First-principles data

Within PBEsol, neutral antisite silicon on the carbon sublattice (SiC) (site 2 of 2) in Ge2Si3C3 (space group Amm2, orthorhombic) (32 atoms per supercell) is found to have a near-Fermi-level density of states (DOS, window half-width ≈ 0.4 eV) of 0.119 states/eV per atom.

ErIr2Si2 (space group I4/mmm, tetragonal) was studied in HSE06 (remark: doubtful), where its near-Fermi-level density of states (DOS, window half-width ≈ 0.4 eV) equals 0.229 states/eV per atom.

W2TiMoSe8 (space group Pmm2, orthorhombic) was studied in GFN1-xTB (tight binding) (remark: doubtful: it relaxed to a cell whose proportions differ from the given one's by over 8%), where its near-Fermi-level density of states (DOS, window half-width ≈ 0.4 eV) equals 0.431 states/eV per atom.

Within r2SCAN, Ag5In (space group R32, rhombohedral) is found to have a near-Fermi-level density of states (DOS, window half-width ≈ 0.4 eV) of 0.271 states/eV per atom.

Pd8PtTe6 (space group P1, triclinic) (two widely spaced dopants) was studied in optB86b-vdW, where its near-Fermi-level density of states (DOS, window half-width ≈ 0.4 eV) equals 0.557 states/eV per atom.

TiMo3S5Se3 (space group Cm, monoclinic) was studied in vdW-DF3-opt1, where its near-Fermi-level density of states (DOS, window half-width ≈ 0.4 eV) equals 0.332 states/eV per atom.

Within N12, silicon substituting for carbon (SiC) (next to 1 Hf and 5 Ti) in Hf2Ti3C4 (space group C2/m, monoclinic) (1/12 substitution) is found to have a near-Fermi-level density of states (DOS, window half-width ≈ 0.4 eV) of 0.319 states/eV per atom.

Germanium substituting for tin (GeSn) in RuSn2 (space group I4/mcm, tetragonal) (doped with 25% germanium) was studied in SCAN, where its near-Fermi-level density of states (DOS, window half-width ≈ 0.4 eV) equals 0.595 states/eV per atom.